First-principles data

[HSE] amorphous Ge33.33O66.67, point defect S_O (remark: this method missed its lab check; a learned potential made the glass; only 2 of 6 sites gave a value): standard deviation over sites of the vertical charge transition level above the VBM, charge +2 to +1 = 0.24 eV